DFT results

Task: estimate the r2SCAN+rVV10 result for potassium hexafluorotechnetate(IV) (K2TcF6) (#164).
Answer: formation energy from the elements -2.89 eV per atom

Task: estimate the hybrid DFT (HSE06) result for Lu2O2(SO3) (#9).
Answer: computed Eg 5.44 eV

Q: What does DFT (r2SCAN) give for Th7C5 (Immm)?
A: The net spin moment is 0.00 μB per atom.

Task: estimate the DFT (r2SCAN) result for Na2Rh3PdB4 (#5).
Answer: formation energy from the elements -0.30 eV per atom

Task: estimate the DFT (r2SCAN) result for MnAg2Hg2 (#12).
Answer: largest local moment 4.25 μ_B, μ0M 0.00 T, magnitude of the spin polarization at the Fermi level 0.0 % and ferromagnetic stabilization energy relative to the lowest competing magnetic order -26 meV per magnetic atom

Task: estimate the DFT (r2SCAN) result for CaGdMg6 (#225).
Answer: formation energy from the elements -0.06 eV per atom

Q: What does hybrid DFT (HSE06) give for Pt3Si2S6 (#166)?
A: The computed Eg is 2.80 eV.

Q: What does r2SCAN+rVV10 give for CaIn2AsP (#164)?
A: The formation energy from the elements is -0.77 eV per atom.

Task: estimate the DFT (r2SCAN) result for ThFeAsN (#129).
Answer: V/N 18.1 Å^3/atom

Task: estimate the DFT (r2SCAN) result for LuIrGe (#62).
Answer: rigidity modulus 77 GPa and elastic modulus (E) 199 GPa

Task: estimate the DFT (r2SCAN) result for Ba9In4 (#87).
Answer: V/N 45.9 Å^3/atom

Task: estimate the DFT (r2SCAN) result for ZnMn2F6 (#12).
Answer: ρ 4.25 g/cm^3, decomposition energy (negative if stable) 5 meV per atom and energy of cohesion 4.25 eV per atom

Q: What does DFT (r2SCAN) give for LiBaCa (P63/mmc)?
A: The computed Eg is 0.00 eV.

Task: estimate the DFT (r2SCAN) result for AlCrVO7 (#1).
Answer: ρ 3.23 g/cm^3, decomposition energy (negative if stable) 16 meV per atom and energy of cohesion 5.53 eV per atom

Q: What does DFT (r2SCAN) give for Mn2RuGe (#123)?
A: The ρ is 8.55 g/cm^3, the decomposition energy (negative if stable) is 31 meV per atom, the energy of cohesion is 4.38 eV per atom and the Fermi-level density of states is 0.68 per eV per atom.

Task: estimate the DFT (r2SCAN) result for Y2Pt3Ge5 (#72).
Answer: net spin moment 0.00 μB per atom